formula & symmetry & system & method & remark & result \\
\hline
GaP:Be (F-43m, N_Be = 7.7×10²⁰ cm⁻³, 3.12% of Ga sites) & - & periodic array of neutral dopants, at the undoped r2SCAN lattice, no spin-orbit coupling & TASK on r²SCAN geometries & not checked against measurements & rigid-band Fermi energy measured downward from the valence band edge of the dopant-free host at matched hole density 0.229 eV; DOS(E_F) of the pristine host under equivalent rigid-band hole doping 5.2e+21 per eV per cm³ \\
Ru & P63/mmc & ordered alloy with Sb on 1 of 16 Ru sites, neutral Ru15Sb cell of symmetry P-6m2, in tension along [0001], other stresses relaxed & r2SCAN & run without spin, though a magnetic state lies lower at the highest stress & energy relative to the unstrained structure at 10.9% tensile strain 190.5 meV per atom; energy relative to the unstrained structure at 12.5% tensile strain 233.3 meV per atom \\
germanium & - & S_{Ge}-Bi_{Ge}, at the measured lattice, charge -1, Cs symmetry & r2SCAN & - & mean S–Ge distance over 2 neighbors of the defect S atom in a 64-site cell with one k-point 2.279 Å; total spin moment m_spin 0 μB \\
amorphous multicomponent oxide with In, Ga and Zn cations in a mole ratio of 2:3:1 & - & O atom (bonded to 3 In and 1 Ga at 1.91 to 2.39 Å), defect-free, quenched sample 5 & HSE06 on r²SCAN geometries & such values missed their lab check; a learned potential made the glass; the sign means little, as η is near 1 & nuclear quadrupole coupling constant C_Q of ¹⁷O 4.07 MHz \\